PET-OMat-S (machine-learned potential) gives Si substituting for Sn (11-fold site) in Sc2Rh3Sn2 (space group R3m) (1 in 8) a substitutional energy of 0.18 eV.

vdW-DF-cx predicts that the point defect Pb_As (site 1 of 2) in AsNbPTa (space group #9) (sublattice concentration 1/8) (remark: doubtful: it includes the strain energy of another functional's geometry) has a substitutional energy of 3.22 eV.

optPBE-vdW gives the point defect N_P in AsPSc2 (space group #166) (sublattice concentration 1/13) (remark: doubtful: it includes the strain energy of another functional's geometry) a substitutional energy of 0.62 eV.

HSE gives the point defect Co_Ni (9-fold site) in As4Hf2Ni2Pt2Ti (space group #6) (sublattice concentration 1/6) a substitutional energy of 0.81 eV.

r²SCAN gives the point defect Fe_Ni in CoNiSi3Zr3 (space group #38) (sublattice concentration 1/6) a substitutional energy of 0.99 eV.

r2SCAN+rVV10 gives the point defect Bi_S in chalcopyrite CuGaS2 (sublattice concentration 1/16) (remark: doubtful: it includes the strain energy of another functional's geometry) a substitutional energy of 3.10 eV.

rVV10 gives the point defect Sc_Ta (next to 3 S and 3 Se) in Hf2SSe7Ta2 (space group #156) (sublattice concentration 1/6) a substitutional energy of -2.52 eV.

r²SCAN predicts that the point defect Sn_Pb in BaCaPb (space group #62) (sublattice concentration 1/8) has a substitutional energy of -0.11 eV.

DFT-LDA predicts that the point defect As_Te in CaGeTe2 (space group #166) (sublattice concentration 1/14) (remark: doubtful: it includes the strain energy of another functional's geometry) has a substitutional energy of 1.27 eV.

r²SCAN gives the point defect Hf_W (5-fold site) in triclinic La2O9W2 (sublattice concentration 1/4) (remark: doubtful: two programs disagree under PBEsol) a substitutional energy of 1.31 eV.

r²SCAN predicts that the point defect As_Ge in Au3BaGe (space group #12) (sublattice concentration 1/6) has a substitutional energy of 0.03 eV.

MACE-MPA-0 (machine-learned potential) predicts that the point defect Au_Bi (6-fold site) in pilsenite (Bi4Te3) (sublattice concentration 1/16) has a substitutional energy of 0.49 eV.

HSE gives the point defect N_O in pinchite (Cl2Hg5O4) (sublattice concentration 1/16) a substitutional energy of 3.41 eV.

HSE predicts that the point defect Pt_Ni in Br4Cl2NiRb2 (space group #139) (sublattice concentration 1/4) (remark: doubtful: it includes the strain energy of another functional's geometry) has a substitutional energy of -0.85 eV.

PET-OMat-S (machine-learned potential) gives the point defect Cd_Ga (next to 6 Ga, 1 Pd and 7 Ru) in Ga6PdRu5 (space group #12) (sublattice concentration 1/12) a substitutional energy of 1.62 eV.

GGA-PBEsol predicts that the point defect Ta_Hf in HfO4Zr (space group #109) (sublattice concentration 1/4) has a substitutional energy of 3.45 eV.